DFT results

r²SCAN gives Mn4AlBi4 in I4/m (element: Li) a mean binding energy of Li in the voids of 0.62 eV, a mean voltage on filling with Li of 0.62 V, a swelling on filling with Li of 30.5 %, a Li atoms taken up per formula unit of 4 and an energy above rivals once filled with Li of 160 meV per atom.
r2SCAN+U gives calcite-type FeBO3 in R-3c (element: Li) a mean binding energy of Li in the voids of 2.47 eV, a mean voltage on filling with Li of 2.47 V, a swelling on filling with Li of 29.7 % and an energy above rivals once filled with Li of -1 meV per atom.
r2SCAN+U gives FeAsO4·H2O in C2/c (element: Li) a mean binding energy of Li in the voids of 2.90 eV, a mean voltage on filling with Li of 2.90 V, a swelling on filling with Li of 4.0 %, a Li atoms taken up per formula unit of 0.5 and an energy above rivals once filled with Li of 29 meV per atom.
HSE predicts that WO3 in Pbcm (element: Li) has a mean binding energy of Li in the voids of 2.11 eV, a mean voltage on filling with Li of 2.11 V, a swelling on filling with Li of -1.7 % and a calculated band gap once filled with Li of 0.00 eV.